## Si, gold in an interstitial position, charge 0, spin 1/2, about Td symmetry, nucleus: Si with 4 Si at 2.35 to 2.36 Å, 4.55 Å from the atom with the most spin, mean of 12 alike
HSE06 results
remark: this charge is never the stable one; probably depends on the cell's size; the isotropic part lacks core polarization
isotropic part of the ²⁹Si hyperfine tensor: -1.90 MHz
axial component b of the ²⁹Si hyperfine tensor (A∥ = a + 2b): -0.87 MHz

## β-Si₃N₄, zinc incorporated on the silicon sublattice, charge -1, spin 1/2, about Cs symmetry, nucleus: Si with 4 N at 1.73 to 1.74 Å, 3.33 Å from the atom with the most spin, mean of 2 alike
r2SCAN on HSE06 geometries results
remark: the isotropic part lacks core polarization
isotropic part of the ²⁹Si hyperfine tensor: 3.46 MHz
axial component b of the ²⁹Si hyperfine tensor (A∥ = a + 2b): -0.47 MHz

## Si₂N₂O (Cmc2₁, orthorhombic), hydrogen in an interstitial position adjacent to phosphorus incorporated on the silicon sublattice, charge -1, spin 1/2, about C1 symmetry, nucleus: Si with 1 O at 1.62 Å and 3 N at 1.73 to 1.74 Å, 3.11 Å from the atom with the most spin
r2SCAN on HSE06 geometries results
remark: this charge is never the stable one; the isotropic part lacks core polarization
isotropic part of the ²⁹Si hyperfine tensor: -19.2 MHz
axial component b of the ²⁹Si hyperfine tensor (A∥ = a + 2b): -1.65 MHz

## low quartz (SiO₂), carbon incorporated on the silicon sublattice adjacent to boron incorporated on the silicon sublattice, charge 0, spin 1/2, about C1 symmetry, nucleus: Si with 4 O at 1.61 to 1.62 Å, 4.08 Å from the atom with the most spin
r2SCAN on HSE06 geometries results
remark: the isotropic part lacks core polarization
isotropic part of the ²⁹Si hyperfine tensor: -4.01 MHz
axial component b of the ²⁹Si hyperfine tensor (A∥ = a + 2b): -0.77 MHz

## 4H-SiC, interstitial carbon, 4H polytype, charge -1, spin 1/2, about Cs symmetry, nucleus: Si with 4 C at 1.78 to 1.90 Å, 2.53 Å from the atom with the most spin, mean of 2 alike
r2SCAN on HSE06 geometries results
remark: the isotropic part lacks core polarization
isotropic part of the ²⁹Si hyperfine tensor: -108 MHz
axial component b of the ²⁹Si hyperfine tensor (A∥ = a + 2b): -7.14 MHz